Calculated properties

β-ZrF$_4$ (-111) surface, top Zr atom (originally bonded to 6 F) carrying 4 HCOO (the surface has 4 F fewer), cell area 1.80 nm² by r²SCAN+rVV10 (remark: a state may be metastable) => Bader charge of the Zr atom 2.83 e, combined Bader charge of the ligands -2.63 e, Zr atom outward displacement 0.80 angstrom, bond length from the Zr atom to its nearest bonded surface atom 2.13 angstrom, number of bonds anchoring the zirconium atom to the surface that remain 2